{"formula": "1T-FeCl2", "sg": "P-3m1", "case": "sheet, 4 layers", "xc": "DFT (LDA)", "work function Φ [eV]": 5.35}
{"formula": "CoSe", "sg": "P63/mmc", "case": "(10-10) surface, 12.3 Å film", "xc": "DFT-PBE", "work function Φ [eV]": 4.66}
{"formula": "AgSn2", "sg": "I4/mmm", "case": "(110) surface, 9.1 Å film", "xc": "DFT-PBEsol", "work function Φ [eV]": 4.31}
{"formula": "(110) ZrTi₂N₃ surface", "sg": "I4/mmm", "case": "8.7 Å thick film", "xc": "DFT (LDA)", "work function Φ [eV]": 2.90}
{"formula": "(10-10) NbSiC₂ surface", "sg": "P6₃mc", "case": "8.2 Å thick film", "xc": "DFT-PBE", "work function Φ [eV]": 3.52}
{"formula": "hcp Rh", "sg": "P63/mmc", "case": "(0001) surface, 6.6 Å film", "xc": "DFT (LDA)", "work function Φ [eV]": 5.67, "expt.": "Rh (Fm-3m): work function = 4.81 eV (apparent Richardson value, uncorrected for temperature dependence, thermionic emission)"}
{"formula": "(10-10) NbReSi surface", "sg": "P-62m", "case": "5.9 Å thick film", "xc": "RPBE", "work function Φ [eV]": 4.02}
{"formula": "(010) TiGeSi surface", "sg": "Fdd2", "case": "10.8 Å thick film", "xc": "MS2", "work function Φ [eV]": 3.97}
{"formula": "(100) Ni₂AlSb surface", "sg": "Pmn2₁", "case": "3.9 Å thick film", "xc": "DFT-PBE", "work function Φ [eV]": 4.44}
{"formula": "ScCu3", "sg": "I4/mmm", "case": "(100) surface, 7.9 Å film", "xc": "DFT-PBE", "work function Φ [eV]": 3.84}
{"formula": "(010) FeB-type HfSi surface", "sg": "Pnma", "case": "9.4 Å thick film", "xc": "DFT-PBEsol", "work function Φ [eV]": 3.64}
{"formula": "(110) rock salt LaAs surface", "case": "10.9 Å thick film", "xc": "PW91+SOC", "work function Φ [eV]": 3.36}
{"formula": "(0001) ω-Zr surface", "sg": "P6/mmm", "case": "14.5 Å thick film", "xc": "DFT-PBEsol", "work function Φ [eV]": 3.50, "expt.": "Zr (P63/mmc): work function = 4 eV (polycrystal, preferred literature value)"}
{"formula": "(001) face-centered cubic Ag surface", "case": "12.0 Å thick film", "xc": "DFT-PBEsol", "work function Φ [eV]": 4.40, "expt.": "work function = 4.64 eV (fcc, single crystal, (001) face)"}
{"formula": "(11-20) Ti₂Sn surface", "sg": "P6₃/mmc", "case": "9.4 Å thick film", "xc": "DFT (LDA)", "work function Φ [eV]": 4.54}
{"formula": "(10-10) Ti₂VCN₂ surface", "sg": "P-3m1", "case": "5.2 Å thick film", "xc": "vdW-DF-cx", "remark": "doubtful", "work function Φ [eV]": 3.65}
{"formula": "(100) ordered Zr₀.₂Ti₀.₈N surface", "sg": "C2/m", "case": "13.1 Å thick film", "xc": "DFT-PBEsol", "work function Φ [eV]": 3.82}
{"formula": "(11-20) IrPtAu₂ surface", "sg": "P-6m2", "case": "6.9 Å thick film", "xc": "DFT-r2SCAN", "work function Φ [eV]": 5.05}
{"formula": "ordered TaAs₀.₅P₀.₅", "case": "(11-20)-oriented slab, thickness of about 10 Å, with substitution of the outermost As by Si", "xc": "DFT-HSE06", "remark": "doubtful: this k-mesh is coarse for a metal", "work function Φ [eV]": 4.28}
{"formula": "(100) ordered Ta₀.₅Nb₀.₅N surface", "sg": "Imm2", "case": "8.9 Å thick film", "xc": "WC", "work function Φ [eV]": 3.93}
{"formula": "(001) fcc Co surface", "case": "14.0 Å thick film", "xc": "DFT-PBEsol", "work function Φ [eV]": 4.77, "expt.": "Co (fcc, Fm-3m): work function = 5 eV"}
{"formula": "(100) Pt₅PdSi₃ surface", "sg": "C2", "case": "12.3 Å thick film", "xc": "DFT-r2SCAN", "work function Φ [eV]": 5.23}
{"formula": "CrO₂", "case": "(100)-oriented slab, thickness of about 9 Å, with substitution of the outermost O by Se", "xc": "DFT-PBEsol", "work function Φ [eV]": 5.36}
{"formula": "(11-20) TaAs surface", "sg": "P-6m2", "case": "11.8 Å thick film", "xc": "MS2", "work function Φ [eV]": 4.35}
{"formula": "HfNb2Zr3C3N3", "sg": "P31m", "case": "(10-10) surface, 4.8 Å film", "xc": "DFT-r2SCAN", "work function Φ [eV]": 3.52}
{"formula": "LaPd2Sb2", "sg": "P4/nmm", "case": "(100) surface, 7.0 Å film", "xc": "DFT-r2SCAN", "work function Φ [eV]": 4.13}
{"formula": "(100) CuMnAs surface", "sg": "P4/nmm", "case": "5.3 Å thick film", "xc": "DFT-PBE", "remark": "not the ground state", "work function Φ [eV]": 4.37}
{"formula": "In3NPAs", "sg": "Imm2", "case": "(100) surface, 6.0 Å film", "xc": "DFT-PBEsol", "work function Φ [eV]": 4.71}
{"formula": "(10-10) TiMoN₂ surface", "sg": "P-3m1", "case": "7.4 Å thick film", "xc": "DFT-PBE", "work function Φ [eV]": 3.96}
{"formula": "(11-20) NbP surface", "sg": "P-6m2", "case": "6.6 Å thick film", "xc": "PBEsol+SOC", "work function Φ [eV]": 4.14}
{"formula": "(001) Au surface", "sg": "Im-3m", "case": "5.0 Å thick film", "xc": "revPBE", "work function Φ [eV]": 4.77, "expt.": "Au (fcc, Fm-3m): work function = 5.47 eV (single crystal, (001) face)"}
{"formula": "(010) PdNiGeSi surface", "sg": "P2₁/m", "case": "5.2 Å thick film", "xc": "DFT-PBE", "work function Φ [eV]": 4.33}